DFT results

Q: What does r2SCAN give for InCu2Pd (No. 123)?
A: The D(E) averaged from about 0.4 eV below to about 0.4 eV above EF is 0.354 states/eV per atom.